When a C atom (bonded to 3 Si at 1.78 to 1.79 Å; 0.0 Å from the defect's centre; 0.2 Å into the 4H-SiC from the interface) at a C dangling bond (backed by three Si) (charge -1; 0.2 Å into the 4H-SiC from the interface) in a stack of SiO2 film on (1-100)-oriented 4H-SiC is calculated with hybrid DFT (HSE06) (remark: one small model of the interface), the IAO partial charge on C in the ground state is -1.21 e. When the reaction C3H8(g) → CH(CH3)2* + H* (dissociative adsorption; CH(CH3)2 goes to the Si atom and H to the C atom) at an atom of a step's edge and a top atom bonded to it (bare C and bare Si) on otherwise H-terminated 4H-SiC(0001) with bilayer steps (2.62 nm² supercell) is calculated with transition-state theory on ωB97M-V//r²SCAN+rVV10 (remark: r2SCAN+rVV10 missed its lab check on barriers), the log k (base 10, s⁻¹) referenced to the adsorbed state, T = 1100 °C is 8.7 and the log k (base 10, s⁻¹) referenced to the adsorbed state, T = 1350 °C is 9.4. We ran scalar-relativistic CCSD(T) on an isolated neutral He–Hf atom pair (lowest potential curve found, separated-atom asymptote set to zero) (remark: not checked against measurements) and found that its energy relative to the separated atoms at R = 0.1 Å is 8956.9 eV, its energy relative to the separated atoms at R = 0.125 Å is 6135.0 eV, its energy relative to the separated atoms at R = 0.15 Å is 4399.3 eV, its energy relative to the separated atoms at R = 0.2 Å is 2446.0 eV, its energy relative to the separated atoms at R = 0.25 Å is 1477.3 eV and its energy relative to the separated atoms at R = 0.3 Å is 958.1 eV. We ran HSE06 on r²SCAN geometries on a Zn atom (bonded to 4 O; 3.42 Å from the defect) at interstitial H (charge +1; as a hydroxyl; nearest metals Zn at 2.3 Å, In at 2.6 Å, Ga at 2.6 Å, Zn at 2.7 Å and In at 3.0 Å) in non-crystalline InGaZnO4 formed by cooling at 270 kelvin per picosecond (remark: such values missed their lab check; a learned potential made the glass) and found that its ⁶⁷Zn quadrupolar coupling constant C_Q is -23.7 MHz. We ran r²SCAN on HSE06 geometries on the Au–O complex (Au_{Si}–O_{i}) in diamond cubic elemental silicon (space group Fd-3m) (charge 0, spin 1/2, about Cs symmetry, nucleus: Si with 1 O at 1.62 Å, 2 Si at 2.33 Å and 1 Au at 2.42 Å, 3.99 Å from the atom with the most spin) (remark: the isotropic part lacks core polarization) and found that its ²⁹Si isotropic hyperfine coupling constant is 13.0 MHz and its axial spin-dipolar term b of the ²⁹Si A-tensor (A∥ = a_iso + 2b) is 0.87 MHz. We ran PBEsol on HSE06 geometries on the model's 2 As atoms bonded to one As, one Ga, one H and one In in the In0.5Ga0.5As in a stack of Al2O3 on As-terminated In0.5Ga0.5As(001) (remark: atoms' shifts narrowly missed their lab check; one small model of the interface; the alloy is an ordered stand-in) and found that its mean initial-state As 3d BE shift vs. the mean line inside the In0.5Ga0.5As is 0.57 eV, its min ΔEB(As 3d, initial state) relative to the In0.5Ga0.5As interior mean is 0.53 eV and its maximum initial-state As 3d binding energy with the mean line inside the In0.5Ga0.5As taken as zero is 0.60 eV. We ran PBE0-D3(BJ) on the gas-phase reaction SiH(NMe2)3 + HF → SiF(NMe2)3 + H2 (remark: not checked against measurements; the barrier from the reactants' complex may be much higher) and found that its single-step enthalpy of the transition state relative to separated reactants at 298 K is 101.2 kJ mol⁻¹ and its S(TS) − ΣS(separated reactants) at 298 K and 1 bar, one step is -151 J/(mol K). We ran r²SCAN + T-matrix and Boltzmann transport on an interstitial Al atom in wurtzite gallium mononitride (1×10²⁰ cm⁻³ of defects in the +3 charge state, neglecting phonon-carrier scattering) (remark: this method missed its lab check on dopants that give free carriers; the defect's scattering is probably a little low) and found that its average inverse phonon lifetime due to defects at 1 THz is 0.29 ns⁻¹, its average inverse phonon lifetime due to defects at 1.5 THz is 1.8 ns⁻¹, its average inverse phonon lifetime due to defects at 2 THz is 8.3 ns⁻¹, its average inverse phonon lifetime due to defects at 3 THz is 130 ns⁻¹, its average inverse phonon lifetime due to defects at 4 THz is 140 ns⁻¹ and its average inverse phonon lifetime due to defects at 6 THz is 140 ns⁻¹. We ran DFT (r2SCAN) on an O atom (bonded to 2 In and 1 Ga; 2.92 Å from the defect) at interstitial H (charge -1; as a hydroxyl; nearest metals In at 2.5 Å, In at 2.7 Å, In at 2.7 Å, In at 2.7 Å and In at 2.8 Å) in amorphous oxide of In and Ga in the atomic ratio 3:1 (remark: such values missed their lab check; a learned potential made the glass; it may ionize in a larger cell; metals trap two of the electrons, and in HSE06 such forms are almost never as stable as charge +1) and found that its C_Q (e²qQ/h) of ¹⁷O is 5.13 MHz and its η (EFG) is 0.28. We ran RPBE on rescaled rev-vdW-DF2 geometries on Ru in place of one Si atom in the top plane of the Si-terminated hexagonal MoSi2(10-11) surface (remark: the same calculation in rev-vdW-DF2 missed its lab check on pure metals; metastable, as a structure with a displaced host atom lies lower) and found that its substitutional energy of Ru at the Si site (μ_Ru and μ_Si from the pure solids) is 1.53 eV and its seg. energy (ref. like site at depth 4.5 Å, negative favors this site) is -0.52 eV. We ran PBE0-D3(BJ)//ωB97X-D3(BJ) on the Au⁻ + OH channel in DEA to Au(OH) in the gas phase (remark: not checked against measurements) and found that its 0 K thermochemical threshold energy is 0.19 eV. When tetrakis(dimethylamido)titanium adsorbed on amorphous Si3N4 with 4.3 NH2 and 4.3 NH per 100 Å² of surface (1.16 nm² slab cell, gas phase at 10 Pa) is calculated with transition-state theory on HSE06-D3(BJ)//r²SCAN+rVV10 (remark: not checked against measurements; one patch of a glass that a learned potential made; the slab has a lower form), the log10 θeq of the intact molecule at 250 °C, neglecting reactions is -5.1. When the reaction Si-H + NH3 → Si-NH2 + H2 of one molecule with one Si-H bond in hydrogenated amorphous silicon-carbon alloy (a-SiC:H) with 42 at.% H (model composition Si40C44H60) (one site selected as typical, initial bond length 1.49 Å, attacked Si linked to 2 H and 2 C, leaving-group H to 1 Si) is calculated with rev-vdW-DF2 on r²SCAN+rVV10 geometries (remark: the same calculation in r2SCAN+rVV10 missed its lab check on reaction energies; the glass is a bond-switching model), the ΔE_rxn (vs. free molecule + empty glass, by-product removed to the gas phase, negative = favourable) is 0.00 eV. We ran RPBE on 4-atom gold cluster on the (110) surface of tantalum (without surface reaction) (remark: the same calculation in r2SCAN+rVV10 missed its lab check) and found that its energy of the heaped or upright form less the flat-lying form is 1.35 eV. We ran DD-PBE0 + transition-state theory with r²SCAN prefactors on oxygen vacancy in amorphous In–Ga–Zn–O (In:Ga:Zn = 2:3:1) (sample #2, 174 atoms) (remark: a learned potential made the glass; not checked against measurements; the highest saddle's energy is only estimated; corrected for the glass's own relaxation) and found that its activation energy for defect diffusion (charge +2, 100–400 °C) is 1.90 eV and its log₁₀(D₀ / cm² s⁻¹) for charge state +2, 100–400 °C is -1.6. We ran DD-PBE0 on O-site Cl in amorphous Ga-Zn mixed oxide ([Ga]:[Zn] = 1:1) (in place of an O atom that was bonded to Ga at 1.83 and 1.88 Å and Zn at 1.99 Å, Fermi level at the bottom of the conduction band, with 1/2 Cl2 and 1/2 O2 as references) (remark: a learned potential made the glass; not checked against measurements; one site in one model; includes a lasting rearrangement of the glass) and found that its E^f (q = +1) is 3.19 eV. When the reaction C2H4* → 2 CH2* on Si-terminated IrSi(011) (axes b < a < c) is calculated with r²SCAN+rVV10//rev-vdW-DF2 (remark: not checked against measurements), the ΔE_rxn (species adsorbed separately) is 0.03 eV. When orthorhombic PtCaSb (space group Pnma) (at the r2SCAN equilibrium geometry, lattice constants ordered b < a < c) is calculated with hybrid DFT (HSE06), the ballistic-limit conductance per cross-sectional area, current crossing the (001) plane is 0.326 ×10¹⁵ S/m², the ballistic-limit conductance per cross-sectional area, current crossing the (100) plane is 0.335 ×10¹⁵ S/m², the ballistic-limit conductance per cross-sectional area, current crossing the (010) plane is 0.511 ×10¹⁵ S/m², the ballistic-limit conductance per cross-sectional area, current crossing the (110) plane is 0.461 ×10¹⁵ S/m², the ballistic-limit conductance per cross-sectional area, current crossing the (101) plane is 0.330 ×10¹⁵ S/m² and the ballistic-limit conductance per cross-sectional area, current crossing the (011) plane is 0.473 ×10¹⁵ S/m². When the gas-phase reaction HfCp2Cl2 + cyclo[NHSiH2NHSiH2] → Hf(cyclo[NSiH2NHSiH2])CpCl2 + CpH (second reactant: a molecular model of a silazane ring of two Si; surface modeled: silicon nitride) is calculated with transition-state theory with Eckart tunneling on ωB97M-V//ωB97X-D3(BJ) (remark: not checked against measurements; a structure keeps a stray imaginary mode), the common logarithm of the limiting high-pressure reaction probability per collision at 100 °C is -22.6, the common logarithm of the limiting high-pressure reaction probability per collision at 200 °C is -19.2, the common logarithm of the limiting high-pressure reaction probability per collision at 300 °C is -16.9 and the common logarithm of the limiting high-pressure reaction probability per collision at 400 °C is -15.3. When rock salt GaN with Mg on 25% of the cation sites and Si on 25% of the cation sites (stress-free, one quasi-random Ga24Mg12Si12N48 cell) is calculated with r²SCAN+rVV10 (remark: the same calculation in HSE06 missed its lab check), the computed band gap (counting any defect levels) is 2.39 eV. We ran r²SCAN+rVV10 on the ligand transfer O* + NbCl5 → O-NbCl4* + Cl*, which hands Cl to a top In atom (originally bonded to 5 O) on bare (111) facet of bixbyite-structured In2O3 (1.78 nm² supercell) and found that its ZPE correction to Ea (from the adsorbed state) is 0.01 eV, its ZPE correction to ETS (referenced to separated reactants) is 0.03 eV and its ZPE correction to E_ads before reaction is 0.02 eV. We ran transition-state theory on rev-vdW-DF2//r²SCAN+rVV10 on Mo(CO)6 adsorbed on a full inhibitor layer of butanethiol (bound by BuSH → C4H9S* + ½ H2; 5.9 per nm²), less one molecule per cell, on bare (110) face of molybdenum (1.54 nm² slab cell, gas phase at 10 Pa) (remark: not checked against measurements; with estimated vibrations) and found that its log10 θeq of the intact molecule at 250 °C, neglecting reactions is -10.8. When an As atom (bonded to 2 H and C) of gaseous (tert-butyl)arsine (AsH2(tBu)) (isolated gas-phase molecule) is calculated with HSE06 ΔSCF on r²SCAN+rVV10 geometries (remark: its lab check passed, but lacked some of these elements; its calibration, in a metal, may not carry over), the As 3d5/2 binding energy (referenced to the vacuum level, calibrated to one measured line) is 47.96 eV. We ran r²SCAN+rVV10 on rescaled rev-vdW-DF2 geometries on Ru in place of one Ni atom in the top plane of the ferromagnetic Ni(100) surface (remark: the same calculation in rev-vdW-DF2 missed its lab check on pure metals) and found that its ΔE for host + Ru(s) → host with Ru replacing one Ni + Ni(s, ferromagnetic) is 0.46 eV and its seg. energy (ref. like site at depth 5.2 Å, negative favors this site) is 0.03 eV.